Computed values

HSE06 predicts that CsNaCdO₂ in C2/m has a mean distance between the cesium site and the 5 closest atoms of 3.185 Å.